Computed values

Within r2SCAN+DMFT on the frontier bands at 600 K, BiCrO4 (I41/a) (bands: r2scan, kelvin: 600) is found to have an instantaneous local moment along one axis by DMFT on the frontier bands of 1 μB.

Within r2SCAN+DMFT on the frontier bands at 600 K, Cu2V2O7 (Fdd2) (bands: r2scan, kelvin: 600) is found to have an instantaneous local moment along one axis by DMFT on the frontier bands of 1 μB.

silver bismuth fluoride (AgBiF₇) (Imma, #74) (bands: r2scan, kelvin: 600) was studied in r2SCAN+DMFT on the frontier bands at 600 K, where its instantaneous local moment along one axis by DMFT on the frontier bands equals 0.99 μB.

Within r2SCAN+DMFT on the frontier bands at 600 K, Sr2HfNbO6 (P21/c) (bands: r2scan, kelvin: 600) is found to have an instantaneous local moment along one axis by DMFT on the frontier bands of 1 μB.

Within r2SCAN+DMFT on the frontier bands at 600 K, RbSrNb2O6 (P4/mmm) is found to have an instantaneous local moment along one axis by DMFT on the frontier bands of 0.70 μB.

Within r2SCAN+DMFT on the frontier bands at 600 K, lithium vanadium oxide (LiVO₂) (I4₁/amd, #141) (bands: r2scan, kelvin: 600) is found to have an instantaneous local moment along one axis by DMFT on the frontier bands of 1.99 μB.